DFT results

| Crystal | Space group | System | measured | Method | Remark | Result |
|---|---|---|---|---|---|---|
| t-zirconium dioxide | - | - | ZrO2 (tetragonal, P42/nmc): smallest direct gap 5.87 eV (film, nanostructure, 5 nm layers in Al2O3 nanolaminate, Al2O3 absorption subtracted, optical transmission and reflection) | GW (G0W0@PBE) | - | computed E_g^dir 5.692 eV |
| rhombohedral BaNi₂P₂O₈ | R3̄, rhombohedral | +1% (101̄0) biaxial strain | - | vdW-DF-cx | - | computed E_g^dir 1.469 eV |
| monoclinic Ge₃Si₃N₈ | Cc, monoclinic | -1.2% (001) biaxial strain | - | DFT-LDA | - | computed E_gap 3.43 eV |
| monoclinic Li₅TaO₅ | C2/m, monoclinic | +0.8% strain applied along the [100] axis | - | DFT (PBE) | doubtful | CBM effective mass 0.97 m₀ |
| hexagonal Pd₂CuSn | P6̄m2, hexagonal | - | - | DFT (PBE) | - | computed E_gap 0.00 eV |
| rhombohedral Bi | R-3m | at 1.5 GPa | - | DFT (PBE) | - | lowest optical phonon frequency at Γ (imaginary shown as negative) 68.69 cm^-1 |
| hexagonal Mn₃Al₉P | P6₃/mmc, hexagonal | - | - | DFT (PBE) | - | unit cell dimension a 7.487 Å; unit cell dimension c 7.513 Å |
| NaSb | P4/mmm | - | - | DFT (PBE) | - | incompressibility 33 GPa |